With PBE0-D3(BJ)//ωB97X-D3(BJ), we obtain for the gas-phase dissociation AlMe(NEtMe) → AlMe + NEtMe (remark: not checked against measurements) a D_0 of 2.37 eV.